Ba2MgInAl6 (space group C222) by rev-vdW-DF2 => theoretical energy gap 0.00 eV